Simulation summary

## InGaZnO4 (amorphous, low density, 4.75 g/cm³), In atom (bonded to 5 O; to 6 O without the defect; 2.45 Å from the defect) at an O vacancy (charge 0; the missing O was bonded to 2 In and 1 Zn; nearest metals Zn at 1.6 Å, In at 1.9 Å, In at 2.5 Å, Ga at 3.0 Å and Ga at 3.5 Å)
LAK on r²SCAN geometries results
remark: such values missed their lab check, which had only other elements; a learned potential made the glass
quadrupole coupling C_Q of ¹¹⁵In: 116 MHz

## amorphous In-Ga-Zn oxide (In:Ga:Zn = 2:1:1), In atom (with a share of the trapped electrons; neighbours O at 2.04, 2.15, 2.28 and 2.29 Å; nearest metal In at 2.78 Å; 2.05 Å from the defect) at an O vacancy holding one H (charge -1; as H on metal; the missing O was bonded to 3 In and 1 Zn; nearest metals In at 2.0 Å, In at 2.1 Å, Zn at 2.3 Å, In at 2.5 Å and Zn at 3.3 Å)
DFT (r2SCAN) results
remark: such values missed their lab check, which had only other elements; a learned potential made the glass; it may ionize in a larger cell; metals trap two of the electrons, and in HSE06 such forms are almost never as stable as charge +1; includes a lasting rearrangement of the glass; the sign means little, as η is near 1
quadrupole coupling C_Q of ¹¹⁵In: -298 MHz
field-gradient asymmetry η: 0.98

## amorphous ternary oxide containing indium and zinc in a mole ratio of 5 to 1, In atom (bonded to 6 O at 2.08 to 2.31 Å), quenched structure 2, no defects
LAK on r²SCAN geometries results
remark: such values missed their lab check, which had only other elements; a learned potential made the glass
quadrupole coupling C_Q of ¹¹⁵In: -284 MHz

## amorphous In2O3, In atom (bonded to 5 O and 1 H; to 5 O without the defect; 2.25 Å from the defect) at an O vacancy holding one H (charge +1; as H on metal; the missing O was bonded to 4 In; nearest metals In at 1.8 Å, In at 2.6 Å, In at 2.6 Å, In at 3.6 Å and In at 3.6 Å)
HSE06 on r²SCAN geometries results
remark: such values missed their lab check, which had only other elements; a learned potential made the glass; includes a lasting rearrangement of the glass
quadrupole coupling C_Q of ¹¹⁵In: -346 MHz